* BHF₂(ads) → BF₂(ads) + H(ads) on the Mo(111) surface: rev-vdW-DF2 (remark: not checked against measurements) surface reaction energy ΔE, each adsorbate in its own cell -0.09 eV
* CCHCHCC(a) → CHCHC(a) + C2(a) on the ruthenium (10-15) surface: RPBE//rev-vdW-DF2 (remark: not checked against measurements) surface reaction energy ΔE, each adsorbate in its own cell -0.25 eV